Calculated properties

We ran harmonic transition-state theory on r2SCAN+rVV10//rev-vdW-DF2 on CHCHCHCHCH(ads) → CHCHCCHCH(ads) + H(ads) on Si-terminated NiSi₂(111) (remark: the same calculation in rev-vdW-DF2 missed its lab check on barriers) and found that its log₁₀ of the forward rate constant kf (s⁻¹) at 200 °C is 2.9, its log₁₀ of the forward rate constant kf (s⁻¹) at 300 °C is 4.7, its log₁₀ of the forward rate constant kf (s⁻¹) at 400 °C is 6.0 and its log10 of the backward rate constant in site⁻¹ s⁻¹ at 300 °C and unit coverages is 1.3.

When a fully strained (unrelaxed in-plane) epitaxial Os layer on Zr(0001) (1 ML) is calculated with r2SCAN+rVV10 (remark: the slab's magnetism may be an artefact), the WF is 4.26 eV, the shortest interfacial bond length to substrate Zr is 2.57 Å, the abs(μ_spin) per atom (Hirshfeld, top layer) is 0.00 μB and the εd − EF (top layer) is -0.95 eV.

When the reaction Mo(NH)(CO)3* → MoN(CO)3* + H* on Mo/N-terminated β-Mo2N(001) is calculated with r2SCAN+rVV10//rev-vdW-DF2 (remark: this method puts whole depositions too far uphill), the ΔrE for separately adsorbed species is 0.33 eV.

We ran PBEsol at r2SCAN's lattice on the Oᵢ-Mg_{Si} complex in 4H-SiC (P6₃mc) (4H polytype, charge -2, C1 symmetry, local vibrational mode: the 2nd highest of 2 found about its light atoms, mostly of atoms other than the defect's O) and found that its ν_harm is 1068 cm-1.